DFT results

monoclinic W3Zr4MoSi8 in Pm by DFT (LDA) → electronic DOS in a window of about ±0.4 eV centered on the Fermi energy 0.565 states/eV per atom
rhombohedral Ta3NbCo8 in R3m by r²SCAN+rVV10 → electronic DOS in a window of about ±0.4 eV centered on the Fermi energy 0.993 states/eV per atom, spin polarisation near the Fermi level 1.45 %, maximum spin magnetic moment on a single atom 1.478 Bohr magnetons
orthorhombic TaMo3S8 in Imm2, -0.5% axial strain in the [010] direction by vdW-DF-C09 → electronic DOS in a window of about ±0.4 eV centered on the Fermi energy 0.229 states/eV per atom
orthorhombic W2TiVO8 in Pmmm, +3% biaxial strain parallel to (001) by SCAN (remark: doubtful) → electronic DOS in a window of about ±0.4 eV centered on the Fermi energy 0.658 states/eV per atom
rhombohedral TiVSi in R3m, under 6 GPa by DFT (PBEsol) → electronic DOS in a window of about ±0.4 eV centered on the Fermi energy 0.915 states/eV per atom
rhombohedral Ba2Au3Bi3O8 in R32 by DFT (PBE) → electronic DOS in a window of about ±0.4 eV centered on the Fermi energy 0.332 states/eV per atom
rhombohedral TiMo2Ni9 in R3m, +0.5% axial strain in the [0001] direction by DFT (PBEsol) → electronic DOS in a window of about ±0.4 eV centered on the Fermi energy 0.861 states/eV per atom, total energy per atom referenced to zero strain 0.269 meV per atom, uniaxial stress (tension positive) 1.647 GPa
tetragonal IrIn3 in P4_2/mnm by DFT (LDA) → electronic DOS in a window of about ±0.4 eV centered on the Fermi energy 0.302 states/eV per atom
trigonal AuIn in P3m1 by WC → electronic DOS in a window of about ±0.4 eV centered on the Fermi energy 0.344 states/eV per atom
hexagonal Ti5Si3 in P6_3/mcm by WC → electronic DOS in a window of about ±0.4 eV centered on the Fermi energy 0.662 states/eV per atom
Sb in Pm-3m by PBEsol+D3(BJ) → electronic DOS in a window of about ±0.4 eV centered on the Fermi energy 0.488 states/eV per atom
cubic In2Os2O7 in Fd-3m by SCAN → electronic DOS in a window of about ±0.4 eV centered on the Fermi energy 0.228 states/eV per atom, spin polarisation near the Fermi level -85.55 %, maximum spin magnetic moment on a single atom 1.581 Bohr magnetons
tetragonal FeGa2Te4 in P-42m by DFT (LDA) → electronic DOS in a window of about ±0.4 eV centered on the Fermi energy 0.507 states/eV per atom, maximum spin magnetic moment on a single atom 2.861 Bohr magnetons
tetragonal Li2CaSi in P4/mmm, P4/mmm atomic arrangement with 67% mixed pairs by TPSS → electronic DOS in a window of about ±0.4 eV centered on the Fermi energy 0.709 states/eV per atom
TaNbCo4 in R-3m, spins alternating (11-20) planes by DFT (LDA) → electronic DOS in a window of about ±0.4 eV centered on the Fermi energy 1.485 states/eV per atom, maximum spin magnetic moment on a single atom 0.003 Bohr magnetons
orthorhombic NbZrO4 in Pmn2_1 by MS2 → electronic DOS in a window of about ±0.4 eV centered on the Fermi energy 0.376 states/eV per atom
Ta2TiMoS8 in Pmm2, +1% biaxial strain in the (010) plane by DFT (LDA) → electronic DOS in a window of about ±0.4 eV centered on the Fermi energy 0.631 states/eV per atom
TiMn2 in P63/mmc by DFT (r2SCAN) → electronic DOS in a window of about ±0.4 eV centered on the Fermi energy 1.205 states/eV per atom
CoFeNi6 in Cmmm by DFT (PBEsol) → electronic DOS in a window of about ±0.4 eV centered on the Fermi energy 1.153 states/eV per atom, spin polarisation near the Fermi level -67.08 %, maximum spin magnetic moment on a single atom 2.791 Bohr magnetons
monoclinic Ti7NbN8 in C2/m, +2% axial strain in the [100] direction by DFT (PBEsol) → electronic DOS in a window of about ±0.4 eV centered on the Fermi energy 0.420 states/eV per atom, total energy per atom referenced to zero strain 4.705 meV per atom, uniaxial stress (tension positive) 8.032 GPa
orthorhombic Ti4PtAl7 in Pmmm by WC → electronic DOS in a window of about ±0.4 eV centered on the Fermi energy 0.573 states/eV per atom
Hf2WMo3N6 in P3m1 by TPSS → electronic DOS in a window of about ±0.4 eV centered on the Fermi energy 0.357 states/eV per atom
monoclinic Ga2NAs in Cm, +1% biaxial strain parallel to (001) by DFT (PBEsol) → electronic DOS in a window of about ±0.4 eV centered on the Fermi energy 0.081 states/eV per atom, total energy per atom referenced to zero strain 1.640 meV per atom, direction-averaged in-plane stress σip (positive for tension) 1.606 GPa
orthorhombic TiNb3O8 in Immm, under 4 GPa by DFT (r2SCAN) → electronic DOS in a window of about ±0.4 eV centered on the Fermi energy 0.339 states/eV per atom